Q: What does r²SCAN+rVV10 give for a surface Rh atom (bonded to 9 Rh, and to C of the adsorbate; 0.1 Å above the adsorbate-free surface's top heavy atom; one of 2 alike) beside intact adsorbed C2H2 on pristine rhodium (111) substrate (coverage 1.01 per nm²)?
A: The shortest Rh–Rh bond is 2.64 Å, the maximum Rh–Rh bond length is 2.75 Å and the d(Rh–C_ads) is 1.99 Å.